formula, case, method, remark, "base-10 logarithm of the equilibrium fractional coverage of the intact adsorbate at 250 °C, without reactions"
amorphous Si₃N₄ surface with 4.3 NH₂ nm⁻² and 4.3 NH nm⁻², "phenol adsorbed, 1.16 nm² slab cell, gas phase at 10 Pa", transition-state theory on r2SCAN+rVV10, not checked against measurements; one patch of a glass that a learned potential made; the slab has a lower form, -3.7
amorphous SiO₂ film surface with an areal OH density of 4.1/nm², "tetrakis(tert-butoxo)hafnium adsorbed on a full inhibitor layer of (dimethylamino)trimethylsilane (bound by SiMe3(NMe2) + H* → SiC3H9* + C2H7N; 2.8 per nm²), 1.45 nm² slab cell, gas phase at 10 Pa", transition-state theory on HSE06-D3(BJ)//r2SCAN+rVV10, not checked against measurements; one patch of a glass that a learned potential made; the slab has a lower form; with estimated vibrations, -9.3
bare Ru(0001), "tricarbonyl(cycloheptatriene)molybdenum adsorbed, 1.01 nm² cell, gas at 10 Pa", transition-state theory on r2SCAN+rVV10, the adsorbed molecule has a nearly broken bond, 0.0
clean W(110), "tetrakis(dimethylamido)hafnium adsorbed on a full inhibitor layer of 1,2-ethanedithiol (bound by ethanedithiol → C2H4* + 2 S* + H2; 2.0 per nm²), 1.48 nm² slab cell, gas phase at 10 Pa", transition-state theory on r2SCAN+rVV10, "not checked against measurements; the inhibitors move aside, over an unknown barrier; with estimated vibrations", -8.3
amorphous Al₂O₃ film surface with an areal OH density of 7.2/nm², "Mo(C6H6)2 adsorbed on a full inhibitor layer of acetylacetone (enol) (bound by Hacac + OH* → C5H7O2* + H2O; 3.6 per nm²), less one molecule per cell,, 1.11 nm² slab cell, gas phase at 10 Pa", transition-state theory on rev-vdW-DF2//r2SCAN+rVV10, not checked against measurements; a structure isn't fully relaxed; one patch of a glass that a learned potential made; the slab has a lower form; with estimated vibrations, -8.6